First-principles data

[ωB97M-V//ωB97X-D3(BJ)] gaseous SeMe(tBu), name: (tert-butyl)(methyl)selenium (remark: the ion is at best metastable): Se 4p contribution to the orbital occupied by the extra electron in the fragmented anion = 92 %, square root of the mean-square radius of the fragmented anion's excess-electron orbital = 1.7 Å